| crystal | symmetry | case | functional | remark | result |
|---|---|---|---|---|---|
| breakup of the free negative ion TiOF⁻ into TiO⁻ and F fragments | - | - | ωB97M-V//ωB97X-D3(BJ) | not checked against measurements; a ground state's spin is unsure | ΔE_diss(0 K) 6.03 eV |
| GaN (wurtzite), Gd content 8.33% of cation sites | - | (0001) film, 0% biaxial strain, one Ga44Gd4N48 SQS, lowest-barrier unconstrained switching path found, 48 f.u. | LDA | not checked against measurements | ferroelectric switching barrier 100.8 meV per formula unit |
| (013) twin grain boundary in monoclinic HfO2 | - | - | r²SCAN | a lower structure may exist; may depend on the cell's size | largest interstitial site radius, taken to the nearest atomic centre rather than the atom's surface 2.33 Å |
| Ru(C6H6)(chd) adsorbed on Ru(0001) precovered with 2.5 CN per nm² | - | 1.59 nm² cell, chd: 1,3-cyclohexadiene | optB88-vdW//rev-vdW-DF2 | the same calculation in rev-vdW-DF2 missed its lab check on clean surfaces | ΔE_ads (negative for stable adsorption) -2.03 eV; adsorption energy penalty vs. the clean surface (positive = weaker binding) -0.38 eV |
| a-GaZnO (Ga:Zn = 5:1) | - | Ga atom (neighbours O at 1.79, 1.84, 1.89 and 1.92 Å; nearest metal Ga at 3.01 Å; 4.45 Å from the defect) at an O vacancy holding one H (charge 0; as H on metal; the missing O was bonded to 3 Ga; nearest metals Ga at 1.7 Å, Ga at 1.8 Å, Ga at 2.4 Å, Ga at 3.4 Å and Ga at 3.7 Å) | r²SCAN | not checked against measurements; a learned potential made the glass; this method's Ga and In couplings were 30 to 70% too small in two measured radicals; the isotropic part lacks core polarization; this form is never the stable one in HSE06 | ⁶⁹Ga Fermi-contact hyperfine constant 21.4 MHz; principal value of A(⁶⁹Ga) with the smallest magnitude 19.4 MHz; principal value of A(⁶⁹Ga) with the second-largest magnitude 19.8 MHz; largest-magnitude principal component of the gallium-69 hyperfine interaction 24.9 MHz |
| BaNiO3-type barium titanium selenide | - | relaxed using the r2SCAN functional | HSE06 | without dispersion, so weakly bound layers or chains may lie too far apart; its Fermi surface is small, so slight doping could change this greatly; this method found a gap on its coarse mesh, which may be false | mean Fermi velocity v_F 3.08 ×10⁵ m/s |
| metallic silver | No. 225 | Mn substitutional | RPBE + defect scattering theory | the functionals differ widely | Δρ_0/c in the dilute limit 2.35 μΩ cm per at.% |
| reactant complex of the gas-phase reaction CH3C(O)OH + SiF(OSiH3)3 → HF + Si(OSiH3)3(OC(O)(CH3)) | - | singlet; second reactant: a molecular model of a fluoride; surface modeled: silica | ωB97X-D3(BJ) | - | Si–O distance (bond formed in the reaction) 3.14 Å; Mayer bond index of the Si-O bond that the reaction creates 0.04 |
| aqueous [Co(C3H3NS)(H2O)5]²⁺ | - | octahedral, quartet, ligand bound by 1 ring N; ligand, in any protonation state: thiazole | ωB97M-V/SMD//B3LYP-D4 with no outer waters | - | energy of the highest occupied molecular orbital -9.835 eV; E_LUMO (possibly a diffuse state) 0.385 eV; solvation free energy (continuum model) -847.4 kJ/mol; dipole moment relative to the centre of mass 14.01 D |
| gaseous tris(acetylacetonato)cobalt (Co(acac)3) | - | O atom (bonded to C and Co; one of 6 alike), in the isolated-molecule limit | r²SCAN+rVV10 | - | O–C bond length 1.27 Å; O–Co bond length 1.88 Å |
| SrHfO3 perovskite | - | monodomain Pnma phase, (001) film biaxially strained by +1%, pseudocubic setting with a ≤ b, fixed-strain response at 0 K | r²SCAN+rVV10 with PBEsol's Born charges and ε∞ | not checked against measurements | through-thickness large-signal dielectric constant κ for a ±1 MV/cm field swing 26.7; out-of-plane polarization change ΔP_⊥ under an applied field of 1 MV/cm 2.28 μC/cm²; volumetric energy storage density (ESD) at 1 MV/cm applied across the film thickness 1.14 J/cm³ |
| Si(100)-(2×1), with one F on each dimer atom | - | etch step (*Si)2(*SiF)Si• + CH3Cl(g) → (*Si)2(*SiF)SiCl + CH3(g) (the dangling bond taking Cl from CH3Cl), 1.18 nm² cell | r²SCAN+rVV10 | - | newly formed Si–Cl bond distance in the product state 2.06 Å |
| Mo(110), with half a layer of O in threefold hollows (2×1) | - | surface O atom (bonded to 3 Mo, and to Si of the adsorbate; 0.3 Å above the adsorbate-free surface's top heavy atom; one of 2 alike) beside reacted SiH2I2 (split into SiH2 (on O) and 2 × I (on Mo)), coverage 0.89 per nm² | r²SCAN on r²SCAN+rVV10 geometries | other products may be lower | net Bader charge of the oxygen atom in the ground state -1.44 e; final-state partial charge on O from Bader analysis, including the charge of the core hole -0.92 e |
| AlCl2* → AlCl* + Cl* on W(110) | - | - | optB88-vdW//rev-vdW-DF2 | this method puts whole depositions too far uphill; a pose with a barely broken bond is lower | surface reaction energy ΔE, each adsorbate in its own cell -0.59 eV |
| In-doped wurtzite ZnO with In on 4.17% of cation sites and charge-compensating vacancies on 2.08% of cation sites | - | zero pressure, one Zn45In2O48 SQS | r²SCAN+rVV10 | - | ECN of Zn 4.0; mean interatomic distance from Zn to its bonded neighbors 1.967 Å; ECN of In 4.0; mean interatomic distance from In to its bonded neighbors 2.066 Å; ECN of O 3.9; mean interatomic distance from O to its bonded neighbors 1.970 Å |
| β-gallia | - | As substitutional on O, O site in a shell of 3 Ga, mean radius 1.91 Å, charge states +1 and 0 with net moments of 0 μB and 1 μB respectively, the +1 state being metastable | r²SCAN + one-dimensional multiphonon theory with HSE06 coupling | a lower electronic state was found; one charge is never the lowest (negative U); one vibration describes it poorly; the host also self-traps holes; such values missed their lab check badly, and real capture can be far faster | hole-capture cross section of the 0 charge state at 300 K, direct multiphonon process 3.1e-18 cm² |
| amorphous Al2O3 surface bearing 7.2 OH groups per nm² | - | reaction O-H* + MoO2Cl2 → O-MoO2Cl* + HCl at a full inhibitor layer of butylamine (bound by BuNH2 + OH* → C4H10N* + H2O; 3.6 per nm²), surface cell area 1.11 nm², p = 10 Pa | transition-state theory on r²SCAN+rVV10 | not checked against measurements; an unconfirmed saddle; one patch of a glass that a learned potential made; the separated products may be too high; the slab has a lower form; with estimated vibrations | log10 of the net turnover frequency in s⁻¹ at 250 °C, neglecting competing reactions 2.5; log10 of the net turnover frequency in s⁻¹ at 400 °C, neglecting competing reactions 1.8; log10 of the net turnover frequency in s⁻¹ at 550 °C, neglecting competing reactions 1.4 |
| polar orthorhombic zirconium oxide | - | interstitial Zn | G0W0 from r²SCAN + r²SCAN relaxation energies | a lower state may be missing; the host's gap may be too narrow; not converged with the cell's size; not checked against measurements | (2+/0) charge transition level above the VBM 4.27 eV |
| O on N's site in a stack of monoclinic HfO2(010) between TiN(001) electrodes with 7.5 more O per nm² | - | 4.4 angstrom beneath interface no. 1 within the electrode, bonding partners 6 Ti, 9.4×10¹³ per square centimetre | HSE06 | one site in one model; not checked against measurements | E_form (E_F = electrode Fermi level, μ referenced to molecular O2 and N2) -2.00 eV |
| single Al adatom on 4H-SiC(0001), with one H on each top Si atom | - | non-reacted adsorption configuration | r²SCAN+rVV10 | this method missed its lab check | E_b = E_slab + E_atom − E_slab+atom 0.30 eV |
| Ti(CH3CH(CH2)CH3)Br3 on Al-terminated Al3Ti(110) | - | - | r²SCAN+rVV10//rev-vdW-DF2 | the same calculation in rev-vdW-DF2 missed its lab check | ΔE_f [Ti(s), HBr(g), CH4(g), H2(g) reference] -3.38 eV |
| gaseous ZnCl(NC4H8) | - | name: chloro(pyrrolidino)zinc | ωB97X-D3(BJ) | - | zero-point energy 3.289 eV |
| F on O's site in amorphous Ga-Zn oxide (Ga:Zn = 1:2) | - | at an O site originally bonded to Ga at 1.83 Å, Ga at 1.85 Å, Zn at 1.99 Å | DD-PBE0 | a learned potential made the glass; not checked against measurements; one site in one model | reaction energy E_r for occupying the vacant O site from ½F2 (charge state going from 0 to +1, electron chemical potential at the CBM, negative if downhill) -3.44 eV; reaction energy E_r for occupying the vacant O site from ½F2 (charge state going from +2 to +1, electron chemical potential at the CBM, negative if downhill) -6.03 eV |
| Cl loss from SiClI2* to give SiI2* and Cl* on Si-terminated C49-TiSi2(021) (a axis shortest, b axis longest) | - | - | harmonic transition-state theory on r²SCAN+rVV10//rev-vdW-DF2 | the same calculation in rev-vdW-DF2 missed its lab check on barriers; the surface itself rearranges; an adsorbate has partly split; the barrier may be far too high, as the path may not begin at the reactant's lowest pose | log10 of the forward rate constant in s⁻¹ at 200 °C 5.2; log10 of the forward rate constant in s⁻¹ at 300 °C 6.5; log10 of the forward rate constant in s⁻¹ at 400 °C 7.4 |